## ordered Ge0.5Sn1.5SiN4 (space group C2, No. 5), -1.5% biaxial strain in the (001) plane
PBEsol results
electron effective mass: 0.22 m_e

## tantalum (space group Im-3m, No. 229)
PBEsol+SOC results
DOS within ~0.2 eV of EF: 1.418 states/eV per atom
average Fermi velocity: 5.707 10⁵ m/s

## Fe5Co3Pt2 (space group P4/mmm), -3% biaxial strain in the (001) plane, other dimensions held
MACE-MPA-0 (machine-learned potential) results
E(ε) − E(0): 31.01 meV per atom
mean in-plane stress σ∥ (positive = tensile): -13.83 GPa

## Ca2MgTeO6 (space group Fm-3m, No. 225)
PBEsol results
mean atomic volume: 11.8 A^3/atom

## ordered GeS0.5Se0.5 (space group Pmn2_1, No. 31), -1.2% biaxial strain in the (010) plane
rev-vdW-DF2 results
remark: doubtful
orientationally averaged effective hole mass (harmonic average): 0.259 m_e

## ordered Al0.25In0.5Ga0.25N (space group Cm, No. 8), +0.75% shear strain between [010] and [100]
TPSS results
orientationally averaged effective hole mass (harmonic average): 0.244 m_e

## Ca6TiO8 (space group Fm-3m)
PBEsol results
orientationally averaged effective hole mass (harmonic average): 1.191 m_e

## WMo3S8 (space group Pmm2), +1.5% biaxial strain in the (010) plane
GFN1-xTB (tight binding) results
remark: doubtful: it relaxed to a cell whose proportions differ from the given one's by over 8%
orientationally averaged effective hole mass (harmonic average): 0.883 m_e
E(ε) − E(0): 4.784 meV per atom
mean in-plane stress σ∥ (positive = tensile): 2.853 GPa

## Pb2SnHgTe4 (space group Imm2)
PBE results
remark: doubtful
DOS within ~0.4 eV of EF: 0.251 states/eV per atom

## Si2GeC (space group Cm, No. 8), +1% uniaxial strain along [010]
PBEsol results
DOS within ~0.2 eV of EF: 0.151 states/eV per atom
E(ε) − E(0): 0.477 meV per atom
stress along the uniaxial loading direction (positive for tension): 1.134 GPa

## NiMn2O3 (space group P-3m1, No. 164)
RPBE results
net magnetization: 0.00 Bohr magnetons per atom

## SnTiPbBaO6 (space group P4_2/mmc, No. 131)
PBEsol results
energy relative to the ordered F-43m structure: 1.790 meV per atom